Simulation summary

trigonal Ba<sub>3</sub>FeTaNbO<sub>9</sub> (P3m1) was studied in SevenNet-l3i5 (machine-learned potential), where its Voigt–Reuss–Hill shear modulus equals 38.50 GPa, its Hill-averaged Young's modulus equals 104.9 GPa, its ω<sub>max</sub>(Γ) of the simulation cell equals 755.0 1/cm, its ΔE<sub>mix</sub> vs. P-3m1 Ba<sub>3</sub>FeTa<sub>2</sub>O<sub>9</sub> and P-3m1 Ba<sub>3</sub>FeNb<sub>2</sub>O<sub>9</sub> equals -0.812 meV/atom, its polycrystalline Poisson's ratio ν (Hill average) equals 0.363 and its polycrystalline longitudinal elastic wave velocity v<sub>l</sub> equals 5.119 km/s.
Within EAM (force field), orthorhombic TaAlCo<sub>2</sub>Cu<sub>2</sub> (Imm2) is found to have a Voigt–Reuss–Hill shear modulus of 55.16 GPa, a Hill-averaged Young's modulus of 146.9 GPa, an ω<sub>max</sub>(Γ) of the simulation cell of 394.8 1/cm, a polycrystalline Poisson's ratio ν (Hill average) of 0.332, a polycrystalline longitudinal elastic wave velocity v<sub>l</sub> of 4.828 km/s and a v<sub>t</sub> (polycrystal) of 2.422 km/s.
Within PET-OMat-S (machine-learned potential), NbW3C4 (Fmm2) is found to have a Voigt–Reuss–Hill shear modulus of 235.8 GPa, a Hill-averaged Young's modulus of 577.0 GPa, an ω<sub>max</sub>(Γ) of the simulation cell of 663.0 1/cm, a ΔE<sub>mix</sub> vs. P-6m2 WC and P-6m2 NbC of -28.35 meV/atom, a polycrystalline Poisson's ratio ν (Hill average) of 0.223 and a polycrystalline longitudinal elastic wave velocity v<sub>l</sub> of 7.063 km/s.
Within PET-OMat-S (machine-learned potential), tetragonal Mg<sub>4</sub>Zr<sub>5</sub> (I4/mmm) is found to have a Voigt–Reuss–Hill shear modulus of 25.05 GPa, a Hill-averaged Young's modulus of 66.01 GPa, an elastic modulus C<sub>11</sub> of 117.1 GPa, an elastic modulus C<sub>12</sub> of 21.91 GPa, an elastic modulus C<sub>13</sub> of 44.33 GPa and an elastic modulus C<sub>33</sub> of 87.28 GPa.
orthorhombic Mg<sub>3</sub>SiGe (Pmc2<sub>1</sub>) was studied in PET-OMAD-S (machine-learned potential), where its Voigt–Reuss–Hill shear modulus equals 25.12 GPa, its Hill-averaged Young's modulus equals 65.50 GPa, its ω<sub>max</sub>(Γ) of the simulation cell equals 317.1 1/cm, its ΔE<sub>mix</sub> vs. P4/mbm Mg<sub>3</sub>Si<sub>2</sub> and P4/mbm Mg<sub>3</sub>Ge<sub>2</sub> equals 3.087 meV/atom, its polycrystalline Poisson's ratio ν (Hill average) equals 0.304 and its polycrystalline longitudinal elastic wave velocity v<sub>l</sub> equals 5.471 km/s.
Within PET-OMat-S (machine-learned potential), trigonal Co<sub>2</sub>AlGe<sub>2</sub> (P-3m1) is found to have a Voigt–Reuss–Hill shear modulus of 65.81 GPa, a Hill-averaged Young's modulus of 170.8 GPa, an elastic modulus C<sub>11</sub> of 212.3 GPa, an elastic modulus C<sub>12</sub> of 84.48 GPa, an elastic modulus C<sub>13</sub> of 93.17 GPa and an elastic modulus C<sub>33</sub> of 326.7 GPa.
MnCo3 (P-6m2) was studied in PET-OMat-S (machine-learned potential), where its Voigt–Reuss–Hill shear modulus equals 106.2 GPa, its Hill-averaged Young's modulus equals 210.4 GPa, its elastic modulus C<sub>11</sub> equals 235.7 GPa, its elastic modulus C<sub>12</sub> equals 23.62 GPa, its elastic modulus C<sub>13</sub> equals -31.87 GPa and its elastic modulus C<sub>33</sub> equals 232.1 GPa.
Within SevenNet-l3i5 (machine-learned potential), orthorhombic La<sub>2</sub>Y<sub>2</sub>BiSb (Imma) is found to have a Voigt–Reuss–Hill shear modulus of 14.35 GPa, a Hill-averaged Young's modulus of 39.65 GPa, an ω<sub>max</sub>(Γ) of the simulation cell of 155.7 1/cm, a ΔE<sub>mix</sub> vs. P4/nmm LaYBi and P4/nmm LaYSb of 2.002 meV/atom, a polycrystalline Poisson's ratio ν (Hill average) of 0.382 and a polycrystalline longitudinal elastic wave velocity v<sub>l</sub> of 3.310 km/s.
Within MACE-MPA-0 (machine-learned potential), cubic Sc<sub>2</sub>Zr<sub>6</sub>SO (Fm-3m) is found to have a Voigt–Reuss–Hill shear modulus of 45.99 GPa, a Hill-averaged Young's modulus of 120.7 GPa, an ω<sub>max</sub>(Γ) of the simulation cell of 457.2 1/cm, a ΔE<sub>mix</sub> vs. Pm-3m ScZr<sub>3</sub>O and Pm-3m ScZr<sub>3</sub>S of -13.00 meV/atom, a polycrystalline Poisson's ratio ν (Hill average) of 0.312 and a polycrystalline longitudinal elastic wave velocity v<sub>l</sub> of 5.571 km/s.
orthorhombic Zr<sub>3</sub>MoN<sub>6</sub> (Cmc2<sub>1</sub>) was studied in PET-OMat-S (machine-learned potential), where its Voigt–Reuss–Hill shear modulus equals 76.56 GPa, its Hill-averaged Young's modulus equals 199.8 GPa, its ω<sub>max</sub>(Γ) of the simulation cell equals 868.8 1/cm, its polycrystalline Poisson's ratio ν (Hill average) equals 0.305, its polycrystalline longitudinal elastic wave velocity v<sub>l</sub> equals 6.744 km/s and its v<sub>t</sub> (polycrystal) equals 3.572 km/s.
tetragonal Al<sub>2</sub>TeSe<sub>4</sub> (I4/m) was studied in PET-OMAD-S (machine-learned potential), where its Voigt–Reuss–Hill shear modulus equals 22.13 GPa, its Hill-averaged Young's modulus equals 50.70 GPa, its elastic modulus C<sub>11</sub> equals 46.80 GPa, its elastic modulus C<sub>12</sub> equals -0.58 GPa, its elastic modulus C<sub>13</sub> equals 13.62 GPa and its elastic modulus C<sub>33</sub> equals 83.95 GPa.
Within PET-OMat-S (machine-learned potential), orthorhombic Sr<sub>2</sub>BaCa<sub>3</sub>N<sub>2</sub>Sb<sub>2</sub> (Fmmm) is found to have a Voigt–Reuss–Hill shear modulus of 39.01 GPa, a Hill-averaged Young's modulus of 92.56 GPa, an ω<sub>max</sub>(Γ) of the simulation cell of 393.0 1/cm, a ΔE<sub>mix</sub> vs. P4/mmm SrCa<sub>2</sub>NSb and P4/mmm SrBa<sub>2</sub>NSb of 24.68 meV/atom, a polycrystalline Poisson's ratio ν (Hill average) of 0.186 and a polycrystalline longitudinal elastic wave velocity v<sub>l</sub> of 4.819 km/s.
Within HSE06, orthorhombic SrPd<sub>2</sub>As<sub>2</sub>P<sub>2</sub> (Immm) is found to have a Voigt–Reuss–Hill shear modulus of 29.36 GPa, a Hill-averaged Young's modulus of 79.14 GPa, an ω<sub>max</sub>(Γ) of the simulation cell of 439.1 1/cm, a polycrystalline Poisson's ratio ν (Hill average) of 0.348, a polycrystalline longitudinal elastic wave velocity v<sub>l</sub> of 4.674 km/s and a v<sub>t</sub> (polycrystal) of 2.259 km/s.
orthorhombic Zn<sub>3</sub>NiO<sub>4</sub> (Cmmm) was studied in r2SCAN (remark: not the ground state), where its Voigt–Reuss–Hill shear modulus equals 78.57 GPa, its Hill-averaged Young's modulus equals 208.2 GPa, its maximum spin magnetic moment on a single atom equals 1.666 μB, its polycrystalline Poisson's ratio ν (Hill average) equals 0.325, its polycrystalline longitudinal elastic wave velocity v<sub>l</sub> equals 6.618 km/s and its v<sub>t</sub> (polycrystal) equals 3.368 km/s.
Within r2SCAN, hexagonal Mn<sub>4</sub>NiAuN<sub>2</sub> (P-6m2) (remark: doubtful) is found to have a Voigt–Reuss–Hill shear modulus of 97.18 GPa, a Hill-averaged Young's modulus of 233.1 GPa, an elastic modulus C<sub>11</sub> of 251.1 GPa, an elastic modulus C<sub>12</sub> of 50.95 GPa, an elastic modulus C<sub>13</sub> of 69.54 GPa and an elastic modulus C<sub>33</sub> of 285.2 GPa.
hexagonal MnFe<sub>2</sub>Ni (P-6m2) was studied in MEAM (force field), where its Voigt–Reuss–Hill shear modulus equals 50.11 GPa, its Hill-averaged Young's modulus equals 136.7 GPa, its elastic modulus C<sub>11</sub> equals 251.1 GPa, its elastic modulus C<sub>12</sub> equals 137.8 GPa, its elastic modulus C<sub>13</sub> equals 116.0 GPa and its elastic modulus C<sub>33</sub> equals 259.8 GPa.
Within HSE06, tetragonal Li<sub>4</sub>Tl<sub>2</sub>ICl<sub>5</sub> (I-42m) is found to have a Voigt–Reuss–Hill shear modulus of 7.14 GPa, a Hill-averaged Young's modulus of 18.97 GPa, a ΔE<sub>mix</sub> vs. P-4m2 Li<sub>2</sub>TlI<sub>3</sub> and P-4m2 Li<sub>2</sub>TlCl<sub>3</sub> of 27.73 meV/atom, a polycrystalline Poisson's ratio ν (Hill average) of 0.329, a polycrystalline longitudinal elastic wave velocity v<sub>l</sub> of 2.646 km/s and a v<sub>t</sub> (polycrystal) of 1.336 km/s.
Within MACE-MPA-0 (machine-learned potential), monoclinic In<sub>3</sub>GaAs<sub>2</sub>SbP (C2) is found to have a Voigt–Reuss–Hill shear modulus of 23.10 GPa, a Hill-averaged Young's modulus of 60.43 GPa, an ω<sub>max</sub>(Γ) of the simulation cell of 310.6 1/cm, a ΔE<sub>mix</sub> vs. Pmm2 In<sub>3</sub>GaAs<sub>2</sub>Sb<sub>2</sub> and Pmm2 In<sub>3</sub>GaAs<sub>2</sub>P<sub>2</sub> of 2.963 meV/atom, a polycrystalline Poisson's ratio ν (Hill average) of 0.308 and an empirically estimated Vickers hardness of 3.488 GPa.
rhombohedral BaMgS<sub>2</sub>O<sub>8</sub> (R-3) was studied in PBEsol, where its Voigt–Reuss–Hill shear modulus equals 35.68 GPa, its Hill-averaged Young's modulus equals 88.34 GPa, its elastic modulus C<sub>11</sub> equals 119.5 GPa, its elastic modulus C<sub>12</sub> equals 31.01 GPa, its elastic modulus C<sub>13</sub> equals 38.42 GPa and its elastic modulus C<sub>33</sub> equals 66.80 GPa.
tetragonal TiRu<sub>3</sub>RhAl<sub>3</sub> (P4mm) was studied in PBEsol, where its Voigt–Reuss–Hill shear modulus equals 113.2 GPa, its Hill-averaged Young's modulus equals 290.0 GPa, its elastic modulus C<sub>11</sub> equals 366.7 GPa, its elastic modulus C<sub>12</sub> equals 149.2 GPa, its elastic modulus C<sub>13</sub> equals 145.4 GPa and its elastic modulus C<sub>33</sub> equals 366.6 GPa.
rhombohedral Ba<sub>3</sub>LaY<sub>3</sub>O<sub>9</sub> (R3) was studied in SevenNet-l3i5 (machine-learned potential), where its Voigt–Reuss–Hill shear modulus equals 41.45 GPa, its Hill-averaged Young's modulus equals 109.1 GPa, its elastic modulus C<sub>11</sub> equals 164.1 GPa, its elastic modulus C<sub>12</sub> equals 77.93 GPa, its elastic modulus C<sub>13</sub> equals 53.59 GPa and its elastic modulus C<sub>33</sub> equals 189.4 GPa.
triclinic Co<sub>4</sub>Cu<sub>5</sub>AgAl<sub>4</sub> (P-1) was studied in MACE-MPA-0 (machine-learned potential), where its Voigt–Reuss–Hill shear modulus equals 40.64 GPa, its Hill-averaged Young's modulus equals 111.0 GPa, its ω<sub>max</sub>(Γ) of the simulation cell equals 336.8 1/cm, its polycrystalline Poisson's ratio ν (Hill average) equals 0.365, its polycrystalline longitudinal elastic wave velocity v<sub>l</sub> equals 5.113 km/s and its v<sub>t</sub> (polycrystal) equals 2.356 km/s.
Within EAM (force field), Ni7PtAl4 (Pm) (remark: doubtful: it relaxed to a cell whose proportions differ from the given one's by over 8%) is found to have a Voigt–Reuss–Hill shear modulus of 31.50 GPa, a Hill-averaged Young's modulus of 85.73 GPa, an ω<sub>max</sub>(Γ) of the simulation cell of 322.6 1/cm, a ΔE<sub>mix</sub> vs. Pnma Ni<sub>2</sub>Al and Pnma Pt<sub>2</sub>Al of -15.28 meV/atom, a polycrystalline Poisson's ratio ν (Hill average) of 0.361 and a polycrystalline longitudinal elastic wave velocity v<sub>l</sub> of 4.340 km/s.
Within PET-OMAD-S (machine-learned potential), Mg4IrPtIn2 (P-6m2) is found to have a Voigt–Reuss–Hill shear modulus of 30.93 GPa, a Hill-averaged Young's modulus of 83.11 GPa, an elastic modulus C<sub>11</sub> of 153.9 GPa, an elastic modulus C<sub>12</sub> of 107.2 GPa, an elastic modulus C<sub>13</sub> of 37.78 GPa and an elastic modulus C<sub>33</sub> of 140.8 GPa.